Calculated properties

Task: estimate the r2SCAN result for hafnium iridium indium boride (HfIr12In3B2) (P-4m2).
Answer: modulus of elasticity in shear 124 GPa and Young's modulus E 324 GPa

Q: What does r2SCAN+U give for nickel chromium oxide (NiCr3O6) (Ia-3)?
A: The magnetic moment per atom is 0.60 μB per atom.